Simulation summary

HfTiMnNi (P4mm); PBEsol; lowest optical phonon at the zone centre (negative if imaginary) 111.3 cm⁻¹
MgBiAsO₄ (Cm); r2SCAN; energy of formation -1.7 eV per atom
Al₄N₂PAs (R3m); HISS; calculated band gap 0.0 eV
PtPdTe4 (P21/c); r²SCAN+rVV10; mean distance from the Te site to its 3 nearest neighbours 2.734 Å